Computed values

At the GGA-PBEsol level, ScFeC₂ (P4/nmm) shows a density of 5.23 g/cm³ and a states at Fermi level of 0.45 per eV per atom.